{"compound": "Al-Cu compound AlCu", "space_group": "P6̄m2", "system": "(112̄0) facet, 8.3 Å film", "method": "LDA", "remark": "doubtful: it includes the strain energy of another functional's geometry", "surface energy [J/m²]": 1.3}
{"compound": "Ti-In compound TiIn", "space_group": "P4/mmm", "system": "(110) facet, 8.4 Å film", "method": "GGA-PBEsol", "surface energy [J/m²]": 1.4}
{"compound": "(100)-oriented magnesium metasilicate surface", "space_group": "C2/m", "system": "6.3 Å film", "method": "GGA-PBE", "surface energy [J/m²]": 0.1}
{"compound": "(111)-oriented fcc gold surface", "system": "12.0 Å film", "method": "GGA-PBE", "surface energy [J/m²]": 0.8, "expt.": "Au (Fm-3m): mean surface energy = 1.37 J/m² (in ultra high vacuum or helium)"}
{"compound": "(110)-oriented MoSi2-type Ti₂Zn surface", "system": "4.3 Å film", "method": "RPBE", "remark": "doubtful: it includes the strain energy of another functional's geometry", "surface energy [J/m²]": 1.9}
{"compound": "(112̄0)-oriented ordered Ga₀.₆In₀.₄Sb surface", "space_group": "R3m", "system": "6.7 Å film", "method": "GGA-PBEsol", "surface energy [J/m²]": 0.5}
{"compound": "(110)-oriented full-Heusler Co₂FeGe surface", "system": "4.0 Å film", "method": "GGA-PBEsol", "surface energy [J/m²]": 2.0}
{"compound": "(112̄0)-oriented ordered In₀.₅Ga₀.₅N surface", "space_group": "P3m1", "system": "6.7 Å film", "method": "WC", "remark": "doubtful: it includes the strain energy of another functional's geometry", "surface energy [J/m²]": 1.4}
{"compound": "Zn5S3Te2", "space_group": "C2", "system": "(100) surface, 17.8 Å film", "method": "GGA-PBEsol", "surface energy [J/m²]": 0.7}
{"compound": "BNbO4", "space_group": "I41/amd", "system": "(110) surface, 4.4 Å film", "method": "GGA-PBE", "surface energy [J/m²]": 1.2}
{"compound": "Heusler LiPd2Ge", "space_group": "Fm-3m", "system": "(110) surface, 4.2 Å film", "method": "GGA-PBEsol", "surface energy [J/m²]": 1.0}
{"compound": "Si2CGe", "space_group": "Cm", "system": "(010) surface, 6.8 Å film", "method": "GGA-PBEsol", "surface energy [J/m²]": 1.2}